monoclinic RuBi8Sb3S16Br4 (C2/m)
functional: r²SCAN+rVV10
theoretical Eg: 0.14 eV